Compound; Symmetry; Theory; Calculated band gap energy Eg of the free-standing monolayer [eV]
Ba2AgSi; R3m; r²SCAN+rVV10; 0.00